DFT results

Compound  Case  Theory  Remark  Result
clean Cu(111)  reaction [C4H10N]* + HfCl4 → Cl* + [C4H10N]HfCl3 at a full inhibitor layer of butylamine (bound by BuNH2 → C4H10N* + ½ H2; 6.1 per nm²), less one molecule per cell,, 1.48 nm² cell, gas at 10 Pa  transition-state theory on optB88-vdW//r²SCAN+rVV10  not checked against measurements; from a constrained structure, not a true saddle; the top may be a constrained point on the way into the layer; with estimated vibrations  activation energy of the reaction from the adsorbed state, from the local Arrhenius slope at 250 °C 1.08 eV; log10 of the forward rate constant from the adsorbed state (s⁻¹) at 250 °C 2.4; log10(k$_{rev}$/s⁻¹) at 250 °C -2.6; log10 of the probability of reaction per gas-surface collision at 250 °C -8.8
clean Ru(0001)  reaction MoF6 → MoF5* + F*, 1.01 nm² cell, gas at 10 Pa  transition-state theory on rev-vdW-DF2//r²SCAN+rVV10  this method missed its lab check on sticking probabilities  activation energy of the reaction from the adsorbed state, from the local Arrhenius slope at 250 °C 0.04 eV; log10 of the forward rate constant from the adsorbed state (s⁻¹) at 250 °C 12.3; log10(k$_{rev}$/s⁻¹) at 250 °C 6.6; log10 of the probability of reaction per gas-surface collision at 250 °C 0.0
amorphous HfO$_{2}$ with 6.7 OH per 100 Å² of surface  reaction O-H* + HfCl4 → O-HfCl3* + HCl at a full inhibitor layer of 2,2,6,6-tetramethyl-3,5-heptanedione (enol) (bound by Hthd + OH* → C11H19O2* + H2O; 1.7 per nm²), less one molecule per cell,, 1.19 nm² cell, gas at 10 Pa  transition-state theory on rev-vdW-DF2//r²SCAN+rVV10  not checked against measurements; an unconfirmed saddle; one patch of a glass that a learned potential made; with estimated vibrations  activation energy of the reaction from the adsorbed state, from the local Arrhenius slope at 250 °C 0.55 eV; log10 of the forward rate constant from the adsorbed state (s⁻¹) at 250 °C 7.8; log10 of the probability of reaction per gas-surface collision at 250 °C 0.0
amorphous SiO$_{2}$ with 4.1 OH per 100 Å² of surface  reaction [C4H12NSi]* + Mo(PhEt)2 → [C4H12NSi]Mo(PhEt)* + PhEt (Mo(PhEt)2 = bis(ethylbenzene)molybdenum) at a full inhibitor layer of bis(dimethylamino)dimethylsilane (bound by SiMe2(NMe2)2 + H* → SiC4H12N* + C2H7N; 2.1 per nm²), 1.45 nm² cell, gas at 10 Pa  transition-state theory on optB88-vdW//r²SCAN+rVV10  not checked against measurements; from a constrained structure, not a true saddle; one patch of a glass that a learned potential made; the slab has a lower form; with estimated vibrations  activation energy of the reaction from the adsorbed state, from the local Arrhenius slope at 250 °C 1.96 eV; log10 of the forward rate constant from the adsorbed state (s⁻¹) at 250 °C -6.1; log10 of the probability of reaction per gas-surface collision at 250 °C -17.9
amorphous Si3N4 with 4.3 NH2 and 4.3 NH per nm²  reaction N-H* + Hf(NEtMe)4 → N-Hf(NEtMe)3* + HNEtMe (Hf(NEtMe)4 = tetrakis(ethylmethylamido)hafnium), 2.33 nm² cell, gas at 10 Pa  transition-state theory on ωB97M-V//r²SCAN+rVV10  r2SCAN+rVV10 missed its lab check on sticking probabilities; its edge-sharing tetrahedra may be unusually reactive; one patch of a glass that a learned potential made; the slab has a lower form  activation energy of the reaction from the adsorbed state, from the local Arrhenius slope at 250 °C 0.49 eV; log10 of the forward rate constant from the adsorbed state (s⁻¹) at 250 °C 7.8; log10(k$_{rev}$/s⁻¹) at 250 °C 7.8; log10 of the probability of reaction per gas-surface collision at 250 °C -1.3
bare cubic TaN(100), distorted  reaction Mo(CO)6 → Mo(CO)5* + CO*, 1.54 nm² cell, gas at 10 Pa  transition-state theory on r²SCAN+rVV10  this method missed its lab check on sticking probabilities; a structure isn't fully relaxed; the ideal slab's distortion is peculiar to this cell; the saddle may be that of another motion  activation energy of the reaction from the adsorbed state, from the local Arrhenius slope at 250 °C 0.57 eV; lg(A/s⁻¹) for the forward reaction of the adsorbed reactant, T = 250 °C 13.4; log10 of the forward rate constant from the adsorbed state (s⁻¹) at 250 °C 7.9; log10(k$_{rev}$/s⁻¹) at 250 °C 11.4; log10(forward TOF / s⁻¹) at 250 °C, without the back reaction 4.2
amorphous Al$_{2}$O$_{3}$ with 7.2 OH per 100 Å² of surface  reaction O-[C3H9Si]* + Mo(NtBu)2(NMe2)2 → O-Mo(NtBu)2(NMe2)* + [C3H9Si]NMe2 (Mo(NtBu)2(NMe2)2 = bis(tert-butylimido)bis(dimethylamido)molybdenum) at a full inhibitor layer of (dimethylamino)trimethylsilane (bound by SiMe3(NMe2) + H* → SiC3H9* + C2H7N; 2.7 per nm²), 1.11 nm² cell, gas at 10 Pa  transition-state theory on HSE06-D3(BJ)//r²SCAN+rVV10  not checked against measurements; crowded by its periodic images; one patch of a glass that a learned potential made; the slab has a lower form; with estimated vibrations  activation energy of the reaction from the adsorbed state, from the local Arrhenius slope at 250 °C 2.43 eV; log10 of the forward rate constant from the adsorbed state (s⁻¹) at 250 °C -13.2
amorphous Si$_{2}$N$_{2}$O surface model with NH$_{2}$, OH and NH groups at respective areal densities of 1.7, 3.4 and 3.4 nm⁻²  reaction O-H* + Hf(NMe2)4 → O-Hf(NMe2)3* + HNMe2 (with further changes of bonds; Hf(NMe2)4 = tetrakis(dimethylamido)hafnium), 1.18 nm² cell, gas at 10 Pa  transition-state theory on r²SCAN+rVV10  this method missed its lab check on sticking probabilities; crowded by its periodic images; its edge-sharing tetrahedra may be unusually reactive; one patch of a glass that a learned potential made; the adsorbed molecule has a nearly broken bond; the slab has a lower form; with estimated vibrations  activation energy of the reaction from the adsorbed state, from the local Arrhenius slope at 250 °C 0.16 eV; lg(A/s⁻¹) for the forward reaction of the adsorbed reactant, T = 250 °C 11.3; log10 of the forward rate constant from the adsorbed state (s⁻¹) at 250 °C 9.8
clean Mo(110)  reaction Si(OH)(OtBu)3 → C12H27O4Si* + H* (by O-H scission; Si(OH)(OtBu)3 = tris(tert-butoxy)(hydroxy)silane), 1.12 nm² cell, gas at 10 Pa  transition-state theory on r²SCAN+rVV10  this method missed its lab check on sticking probabilities; crowded by its periodic images; the adsorbed molecule has a nearly broken bond; with estimated vibrations  activation energy of the reaction from the adsorbed state, from the local Arrhenius slope at 250 °C 0.29 eV; lg(A/s⁻¹) for the forward reaction of the adsorbed reactant, T = 250 °C 13.0; log10 of the forward rate constant from the adsorbed state (s⁻¹) at 250 °C 10.2
clean TiN(100)  reaction [C6H5N]H* + Hf(NMe2)4 → [C6H5N]Hf(NMe2)3* + HNMe2 (Hf(NMe2)4 = tetrakis(dimethylamido)hafnium) at a full inhibitor layer of aniline (bound by aniline → C6H6N* + ½ H2; 4.5 per nm²), less one molecule per cell,, 1.78 nm² cell, gas at 10 Pa  transition-state theory on rev-vdW-DF2//r²SCAN+rVV10  not checked against measurements; from a constrained structure, not a true saddle; with estimated vibrations  activation energy of the reaction from the adsorbed state, from the local Arrhenius slope at 250 °C 1.50 eV; log10 of the forward rate constant from the adsorbed state (s⁻¹) at 250 °C -6.6; log10(k$_{rev}$/s⁻¹) at 250 °C 13.0; log10 of the probability of reaction per gas-surface collision at 250 °C -21.2
bare W(110)  reaction Mo(C6H6)2 → C12H11Mo* + H* (by C-H scission) at a full inhibitor layer of butanethiol (bound by BuSH → C4H9* + S* + ½ H2; 2.7 per nm²), less one molecule per cell,, 1.48 nm² cell, gas at 10 Pa  transition-state theory on rev-vdW-DF2//r²SCAN+rVV10  not checked against measurements; a higher saddle may lie on the way; a spectator ligand has slipped on or left its metal; an unconfirmed saddle; the inhibitors move aside, over an unknown barrier; with estimated vibrations  activation energy of the reaction from the adsorbed state, from the local Arrhenius slope at 250 °C 0.56 eV; log10 of the forward rate constant from the adsorbed state (s⁻¹) at 250 °C 7.7
native cobalt oxide, modelled as wurtzite CoO(0001) with 5.7 bridging OH/nm²  reaction O-H* + MoO2Cl2 → O-MoO2Cl* + HCl at a full inhibitor layer of acetic acid (bound by AcOH + OH* → C2H3O2* + H2O; 5.7 per nm²), less one molecule per cell,, 1.40 nm² cell, gas at 10 Pa  transition-state theory on r²SCAN+rVV10  not checked against measurements; a higher saddle may lie on the way; with estimated vibrations  activation energy of the reaction from the adsorbed state, from the local Arrhenius slope at 400 °C 0.82 eV; lg(A/s⁻¹) for the forward reaction of the adsorbed reactant, T = 400 °C 13.2; log10 of the forward rate constant from the adsorbed state (s⁻¹) at 400 °C 7.1; log10(k$_{rev}$/s⁻¹) at 400 °C 10.2; log10 of the probability of reaction per gas-surface collision at 400 °C 0.0
amorphous WO$_{3}$ with an OH density of 4.1 nm⁻², as a model of native W oxide  reaction O-H* + HfCl4 → O-HfCl3* + HCl at a full inhibitor layer of (dimethylamino)trimethylsilane (bound by SiMe3(NMe2) + H* → SiC3H9* + C2H7N; 2.7 per nm²), less one molecule per cell,, 1.46 nm² cell, gas at 10 Pa  transition-state theory on HSE06-D3(BJ)//r²SCAN+rVV10  not checked against measurements; from a constrained structure, not a true saddle; one patch of a glass that a learned potential made; with estimated vibrations  activation energy of the reaction from the adsorbed state, from the local Arrhenius slope at 250 °C 1.90 eV; log10 of the forward rate constant from the adsorbed state (s⁻¹) at 250 °C -5.3; log10 of the probability of reaction per gas-surface collision at 250 °C -11.2
OH-covered Cu$_{2}$O(100) (5.6 bridging OH per nm²), a model for native Cu oxide  reaction O-H* + Ru(dmpd)2 → O-Ru(dmpd)* + Hdmpd (Ru(dmpd)2 = bis(2,4-dimethylpentadienyl)ruthenium), 1.43 nm² cell, gas at 10 Pa  transition-state theory on HSE06-D3(BJ)//r²SCAN+rVV10  r2SCAN+rVV10 missed its lab check on sticking probabilities; the saddle may be that of another motion  activation energy of the reaction from the adsorbed state, from the local Arrhenius slope at 250 °C 1.23 eV; log10 of the forward rate constant from the adsorbed state (s⁻¹) at 250 °C 1.3; log10(k$_{rev}$/s⁻¹) at 250 °C 9.7; log10 of the probability of reaction per gas-surface collision at 250 °C -6.9
amorphous Ta$_{2}$O$_{5}$ with 4.7 OH per 100 Å² of surface  reaction [C6H5N]H* + HfCl4 → [C6H5N]HfCl3* + HCl at a full inhibitor layer of aniline (bound by aniline + OH* → C6H6N* + H2O; 3.9 per nm²), 1.27 nm² cell, gas at 10 Pa  transition-state theory on HSE06-D3(BJ)//r²SCAN+rVV10  not checked against measurements; one patch of a glass that a learned potential made; the slab has a lower form; with estimated vibrations  activation energy of the reaction from the adsorbed state, from the local Arrhenius slope at 250 °C 2.01 eV; log10 of the forward rate constant from the adsorbed state (s⁻¹) at 250 °C -6.3; log10(k$_{rev}$/s⁻¹) at 250 °C 10.2; log10 of the probability of reaction per gas-surface collision at 250 °C -16.7
Cl-capped silicon (100)-(2×1) surface, one Cl on each atom of the dimers  reaction Cl* + PH3 → PH2* + HCl, 1.18 nm² cell, gas at 10 Pa  transition-state theory on rev-vdW-DF2//r²SCAN+rVV10  this method missed its lab check on sticking probabilities  activation energy of the reaction from the adsorbed state, from the local Arrhenius slope at 250 °C 0.84 eV; log10 of the forward rate constant from the adsorbed state (s⁻¹) at 250 °C 1.9; log10(k$_{rev}$/s⁻¹) at 250 °C 12.3; log10 of the probability of reaction per gas-surface collision at 250 °C -11.2
amorphous TiO2 with 4.1 OH per nm²  reaction O-H* + HfCl4 → O-HfCl3* + HCl at a full inhibitor layer of acetylacetone (enol) (bound by Hacac + OH* → C5H7O2* + H2O; 2.0 per nm²), less one molecule per cell,, 1.46 nm² cell, gas at 10 Pa  transition-state theory on HSE06-D3(BJ)//r²SCAN+rVV10  not checked against measurements; one patch of a glass that a learned potential made; with estimated vibrations  activation energy of the reaction from the adsorbed state, from the local Arrhenius slope at 250 °C 0.84 eV; log10 of the forward rate constant from the adsorbed state (s⁻¹) at 250 °C 5.0; log10(k$_{rev}$/s⁻¹) at 250 °C 6.9; k$_{B}$ T² d ln k$_{des}$/dT for the gaseous product at 250 °C 0.39 eV; log10(k$_{des}$/s⁻¹) of the gaseous product at 250 °C 12.0; log10 of the probability of reaction per gas-surface collision at 250 °C 0.0
Si$_{0.5}$Ge$_{0.5}$(100)-(2×1):Cl (1 Cl per dimer atom)  reaction Cl* + SiH4 → H* + SiH3Cl, 1.22 nm² cell, gas at 10 Pa  transition-state theory on HSE06-D3(BJ)//r²SCAN+rVV10  r2SCAN+rVV10 missed its lab check on sticking probabilities; one random arrangement of the alloy  activation energy of the reaction from the adsorbed state, from the local Arrhenius slope at 250 °C 1.26 eV; log10 of the forward rate constant from the adsorbed state (s⁻¹) at 250 °C -1.5; log10(k$_{rev}$/s⁻¹) at 250 °C -0.2; log10 of the probability of reaction per gas-surface collision at 250 °C -13.9